Compound	System	Method	Remark	Surface energy γ [J m-2]
double perovskite OsScCa2O6 (010)	8.4 Å film	r²SCAN	not the ground state	1.60